r2SCAN+U gives KNpGeBr6 (space group P-31c) an energy above hull of 36 meV/atom and a density of 4.11 g/cm³.
HSE predicts that HgCoV2O7 (space group C2) has a computed band gap of 2.87 eV.
r²SCAN gives Ag6Zn5Ga (space group Cmmm) a wavelength (dip in reflectance) of 490 nm and a reflectance (dip in reflectance) of 64 %.
r²SCAN predicts that Li2MgNpS4 (space group P2/m) has a largest spin moment within a sphere of 2.91 μB.
r²SCAN gives ZrIrCu2 (space group I4/mmm) a states at the Fermi level of 0.32 per eV per atom.
r²SCAN gives YbPdSn (space group Pnma) an electrons per atom (filled shells, Sn 5s) of 1.2, a band centre from the Fermi level (filled shells, Sn 5s) of -7.75 eV, an electrons per atom (filled shells, Sn 5p) of 2.8 and a band centre from the Fermi level (filled shells, Sn 5p) of -2.67 eV.
r²SCAN predicts that Sc2Sb (space group I4/mmm) (remark: metallic, and in good metals electrons carry most of the heat) has a bulk over shear modulus of 1.92, a longitudinal sound speed of 4.92 km/s, a transverse sound speed of 2.73 km/s, a mean sound speed of 3.04 km/s, a Debye temperature of 316 K and a minimum lattice thermal conductivity of 0.71 W/(m K).
r²SCAN predicts that V3Ni4As4 (space group Pm) has a states at the Fermi level of 0.45 per eV per atom.